DFT results

- Rh2NiGa3 (P4/mmm), Al substituting for Ga (14-fold site), 1 in 12: MACE-MPA-0 (machine-learned potential) substitution energy E_sub -0.7 eV